We ran transition-state theory on optB88-vdW//r2SCAN+rVV10 (no better than guessing on published processes) on the initial uptake of MoF6 with no inhibitor on bare Mo(110) surface relative to amorphous Ta₂O₅ with 4.7 OH nm⁻² (precursor supplied at 10 Pa) (remark: r2SCAN+rVV10 missed its lab check on sticking probabilities; first steps on ideal surfaces, not a film's selectivity; one patch of a glass that a learned potential made; the slab has a lower form; this approach missed its lab check on selectivity; uptake on Mo(110) may be too high) and found that its decadic logarithm of the uptake rate ratio r(Mo(110))/r(Ta₂O₅) at 250 °C is 0.0, its decadic logarithm of the uptake rate ratio r(Mo(110))/r(Ta₂O₅) at 400 °C is 0.3 and its decadic logarithm of the uptake rate ratio r(Mo(110))/r(Ta₂O₅) at 550 °C is 0.9.